Computed values

Crystal  Symmetry  Theory  Result
orthorhombic CaLa5Al2  Amm2, orthorhombic  r²SCAN  net magnetic moment 0.00 μB per atom
tetragonal NaMgPt2  P4/mmm, tetragonal  GGA-PBEsol  resistivity at 300 K of a square wire 8 nm wide 10.1 μΩ cm